DFT results

According to DFT-r2SCAN, AgBiMo₄O₁₄ [No. 79] has a me* (∥ ab) of 3.6 m₀ and an electron effective mass along [001] of 5.8 m₀.